Q: What does HSE06 on r²SCAN+rVV10 geometries give for a substrate-free ultrathin film of anatase-type TiO2 (parent space group I41/amd, (101) orientation, 2 cation layers) (pristine surface) (remark: not checked against measurements; these methods wrongly put other TiO2 phases below rutile)?
A: The energy relative to the bulk rutile (P42/mnm) phase is 219.0 meV per cation and the energy of the crystal that it was cut from relative to the bulk rutile (P42/mnm) phase is -91.7 meV per cation.